Task: estimate the r2SCAN result for a silicon–silicon defect pair (Si(Al)–Si(Al)) in zinc-blende aluminium arsenide (F-43m, No. 216) (charge 0, Cs symmetry, local vibrational mode: the 6th highest of 6 found about its light atoms, in a phonon gap) (remark: the defect has a further local mode, which wasn't calculated).
Answer: modal KE fraction on the defect Si with the larger d_min(Si–As) 0.53, kinetic energy distribution (KED) fraction for the most strongly contributing of 3 As atoms located 2.40 Å from the defect Si 0.10, proportion of the vibrational mode's kinetic energy carried by an As neighbour 2.40 Å away from the Si of the defect (2nd greatest share of 3 such neighbours) 0.09, fraction of the mode's kinetic energy on an As atom 2.40 Å from the defect's Si (3rd largest fraction among 3 such atoms) 0.08, fractional contribution to the mode kinetic energy from an As atom in the neighbourhood of the defect 0.02 and deviation of the vibration direction from ⟨111⟩ for the defect's Si with the longer nearest-As distance 1 deg

Q: What does r2SCAN give for a hydrogen–titanium defect pair (H(i)–Ti(Hf)) in ferroelectric orthorhombic hafnium(IV) oxide (charge +2, C1 symmetry, local vibrational mode: the 3rd highest of 3, a bend or wag of H across its bond to O) (remark: may lie within the host's longitudinal optical band)?
A: The proportion of the vibrational mode's kinetic energy localised on the hydrogen of the defect is 0.75, the mode kinetic energy fraction on O at 0.97 Å from the defect's H is 0.04 and the fraction of the mode's kinetic energy on a Ti atom 2.33 Å from the defect's H atom is 0.02.

Q: What does r2SCAN give for a nitrogen–nitrogen defect pair (N(i)–N(i)) in hexagonal gallium mononitride (charge +1, C1 symmetry, local vibrational mode: the 6th highest of 7, in a phonon gap)?
A: The E_kin(atom)/E_kin(mode) for the other of the two N atoms in the defect is 0.24, the fractional contribution of one of the defect's two nitrogen atoms to the kinetic energy of the mode is 0.17, the fraction of the mode's kinetic energy on a Ga atom 1.86 Å from the defect's N atom is 0.16, the fraction of the mode's kinetic energy on a Ga atom 1.88 Å from the defect's N atom is 0.11, the fractional contribution to the mode kinetic energy from a Ga atom in the neighbourhood of the defect is 0.03 and the tilt of the oscillation direction away from the c-axis for the other N atom of the defect complex is 83 deg.

Q: What does r2SCAN give for a magnesium atom occupying an indium lattice site (Mg(In)) in bixbyite diindium trioxide (charge -1, S6 symmetry, local vibrational mode: the only one, in a phonon gap) (remark: may lie within the host's longitudinal optical band)?
A: The proportion of the vibrational mode's kinetic energy localised on the magnesium of the defect is 0.36 and the angle of the mode eigenvector to a ⟨111⟩ axis at the defect's magnesium atom is 1 deg.

Task: estimate the r2SCAN result for a hydrogen–vacancy defect pair (H(i)–V(O)) in alpha-tin(II) oxide (P4/nmm, No. 129) (charge +1, Cs but nearly D2d symmetry, local vibrational mode: the 3rd highest of 3) (remark: the H fills the vacancy; less sure, as it changed much in a smaller cell; may lie within the host's longitudinal optical band).
Answer: proportion of the vibrational mode's kinetic energy localised on the hydrogen of the defect 0.19, mode kinetic energy fraction on O at 2.65 Å from the defect's H 0.05, mode kinetic energy fraction on O at 2.62 Å from the defect's H 0.05, kinetic energy distribution (KED) fraction for the more strongly contributing of 2 O atoms located 2.61 Å from the defect H 0.04 and proportion of the vibrational mode's kinetic energy carried by an O neighbour 2.61 Å away from the H of the defect (lesser share of 2 such neighbours) 0.03

Q: What does r2SCAN give for a carbon–carbon defect pair (C(Al)–C(Al)) in alpha-aluminum(III) oxide (charge +4, Ci symmetry, local vibrational mode: the 3rd highest of 6, shared by the defect's C and C)?
A: The E_kin(atom)/E_kin(mode) for the other of the two C atoms in the defect is 0.39, the fractional contribution of one of the defect's two carbon atoms to the kinetic energy of the mode is 0.36, the kinetic energy distribution (KED) fraction for the most strongly contributing of 4 O atoms located 1.32 Å from the defect C is 0.06, the proportion of the vibrational mode's kinetic energy carried by an O neighbour 1.32 Å away from the C of the defect (2nd greatest share of 4 such neighbours) is 0.05, the fraction of the mode's kinetic energy on an O atom 1.32 Å from the defect's C (3rd largest fraction among 4 such atoms) is 0.05 and the mode kinetic energy fraction on the 4th largest contributor of the 4 O neighbours 1.32 Å from the defect's C is 0.05.

Q: What does r2SCAN give for Be on In's site next to P on In's site in zinc-blende InP (F-43m) (charge -1, Cs symmetry, local vibrational mode: the 10th highest of 13 found about its light atoms, in a phonon gap) (remark: further local modes may be missing; the cell may be too small)?
A: The mode KE fraction on one P at 2.26 Å from defect Be (higher of 2 values) is 0.17, the mode KE fraction on one P at 2.24 Å from defect Be (higher of 2 values) is 0.16, the lower of the kinetic energy distribution (KED) fractions for the 2 phosphorus atoms 2.24 Å from the defect's beryllium is 0.15, the squared amplitude of the mode's normalized mass-weighted eigenvector on one P atom 2.90 Å from the defect's P is 0.10, the proportion of the vibrational mode's kinetic energy localised on the beryllium of the defect is 0.09 and the proportion of the vibrational mode's kinetic energy localised on the phosphorus of the defect is 0.03.

Q: What does r2SCAN give for a silicon–beryllium defect pair (Si(In)–Be(Ga)) in CuAu-I ordered InGaAs2 (P-4m2, No. 115) (In and Ga in alternate (001) planes (the real alloy is mostly random), charge 0, C1 symmetry, local vibrational mode: the 6th highest of 6)?
A: The proportion of the vibrational mode's kinetic energy localised on the silicon of the defect is 0.70, the proportion of the vibrational mode's kinetic energy localised on the beryllium of the defect is 0.12, the kinetic energy distribution (KED) fraction for the more strongly contributing of 2 As atoms located 2.43 Å from the defect Si is 0.05, the proportion of the vibrational mode's kinetic energy carried by an As neighbour 2.43 Å away from the Si of the defect (lesser share of 2 such neighbours) is 0.04, the kinetic energy distribution (KED) fraction for the more strongly contributing of 2 As atoms located 2.42 Å from the defect Si is 0.03 and the proportion of the vibrational mode's kinetic energy carried by an As neighbour 2.42 Å away from the Si of the defect (lesser share of 2 such neighbours) is 0.03.